Computed values

When ordered K0.5Rb0.5Co2Se2 [Cmmm] is calculated with DFT-LDA, the magnetization M is 0.3 μ_B/atom.
We ran BEEF-vdW on BaCoAuP [P4/nmm] and found that its magnetization M is 0.1 μ_B/atom.
When Ni4PdCo2 [R-3m] is calculated with r²SCAN, the magnetization M is 1.0 μ_B/atom.
We ran r2SCAN+D3(BJ) on a 2D slab of SnV2ZrSe8 [C2] (2 monolayers) and found that its magnetization M is 0.2 μ_B/atom.
When a (110)-oriented IrCrVSi surface [F-43m] (film thickness 4.1 Å) is calculated with r2SCAN+SOC (remark: doubtful), the magnetization M is 0.5 μ_B/atom.
When Fe2PdNi2 [P4/mbm] is calculated with TASK, the magnetization M is 1.6 μ_B/atom.
When a (110)-oriented Ir2FeMg surface [Fm-3m] (film thickness 6.4 Å) is calculated with GGA-PBEsol, the magnetization M is 0.8 μ_B/atom.
We ran BEEF-vdW on a (010) film of Ir2MnTe6 (about 8 Å thick (on the ordered crystal's own axes)) and found that its magnetization M is 0.3 μ_B/atom.
We ran HSE12 on a (10-10)-oriented Mo2FeKO8 surface [P-3m1] (film thickness 9.8 Å) and found that its magnetization M is 0.4 μ_B/atom.
When Pd3Pt4Mn [I4/mmm] is calculated with vdW-DF2, the magnetization M is 0.6 μ_B/atom.
We ran BEEF-vdW on Fe2Pd3Ni [C2/m] and found that its magnetization M is 1.3 μ_B/atom.
We ran HSE on the (10-10) surface of Eu [P63/mmc] (9.9 Å film) and found that its magnetization M is 7.9 μ_B/atom.
When Gd2CCl [R-3m] is calculated with HSE, the magnetization M is 3.6 μ_B/atom.
When the (001) surface of NiTa2O6 [P42/mnm] (13.5 Å film) is calculated with r²SCAN, the magnetization M is 0.2 μ_B/atom.
When a (100) film of PdNiP (about 14 Å thick (on the ordered crystal's own axes), with Mn for the outermost Ni) is calculated with GGA-PBEsol, the magnetization M is 0.3 μ_B/atom.
We ran r²SCAN on rhombohedral SmOF and found that its magnetization M is 1.7 μ_B/atom.
When a (100)-oriented CoCu2Sr2O2Se2 surface [I4/mmm] (film thickness 5.8 Å) is calculated with GGA-PBEsol, the magnetization M is 0.3 μ_B/atom.
When WMoHfO9 [P4mm] is calculated with HSE, the magnetization M is 0.2 μ_B/atom.
When Cu2PdAg5Fe [Fmm2] is calculated with GGA-PBEsol, the magnetization M is 0.4 μ_B/atom.
We ran rev-vdW-DF2 on a (100)-oriented MnPdSrGe2 surface [I-4m2] (film thickness 8.5 Å) and found that its magnetization M is 0.6 μ_B/atom.
We ran v2-sregTM on AlNiPtCo [R3m] and found that its magnetization M is 0.5 μ_B/atom.
When TiCrP8 [C2] is calculated with AM05, the magnetization M is 0.1 μ_B/atom.
We ran WC on a (100)-oriented SnCoRh2 surface [I4/mmm] (film thickness 8.0 Å) and found that its magnetization M is 0.6 μ_B/atom.
When AlCu5Co2 [Pmm2] is calculated with DFT-LDA, the magnetization M is 0.2 μ_B/atom.
We ran r²SCAN on a (100)-oriented Sn2Ir2Ce surface [P4/nmm] (film thickness 8.8 Å) and found that its magnetization M is 0.0 μ_B/atom.
We ran r2SCAN+rVV10 on the (11-20) surface of CsCrSe2 [R-3m] (9.6 Å film) and found that its magnetization M is 0.8 μ_B/atom.
We ran LDA+U on a 2D slab of CrLiBr4 [P2/m] (3 monolayers) and found that its magnetization M is 0.5 μ_B/atom.
We ran GGA-PBEsol on Ni5Rh4Co2 [P-1] (remark: doubtful) and found that its magnetization M is 0.7 μ_B/atom.
We ran HSE on NiKCl3 [C2/m] and found that its magnetization M is 0.4 μ_B/atom.
We ran optB88-vdW on IrRhCoCu [P3m1] and found that its magnetization M is 0.7 μ_B/atom.
When a (100)-oriented USbS surface [P4/nmm] (film thickness 4.0 Å) is calculated with PBEsol+SOC, the magnetization M is 0.8 μ_B/atom.
We ran GGA-PBEsol on a (11-20)-oriented Cu3Ni surface [P-6m2] (film thickness 6.2 Å) and found that its magnetization M is 0.1 μ_B/atom.